First-principles data

We ran optB86b-vdW on a bilayer of α-In2Se3-type Al2Te3 (fourfold side down) in AbBcA AcCbA stacking (registry given bottom first, anions in caps) (remark: not checked against measurements; rough, as the gap is nearly or fully closed) and found that its Δφ (electrostatic potential in vacuum, above minus below) is -2096.7 mV.